Simulation summary

## monoclinic InAu2Sb [Pm, no. 6], V_Au^× (next to 2 Au, 4 In and 2 Sb), calculated in a cell of 32 atoms
HISS results
density of states N(E) averaged over approximately EF ± 0.4 eV: 0.331 states/eV per atom

## thortveitite-type manganese(II) pyroarsenate (1 1 0), 10.4 Å slab
DFT (LDA) results
remark: not the ground state
magnetic moment: 0.91 μ_B/atom

## Cd3ZnSe2Te2 [R3m], P substituting for Se (site 1 of 2), 1 in 8
DFT-HSE06 results
theoretical max. energy gap near EF: 1.268 eV
theoretical E_gap (HOMO-LUMO): 0.000 eV

## monoclinic Ta4NbMo2C7 [Cm, no. 8], W_Mo (site 1 of 2), 1 of 6 replaced
DFT-HSE06 results
density of states N(E) averaged over approximately EF ± 0.4 eV: 0.283 states/eV per atom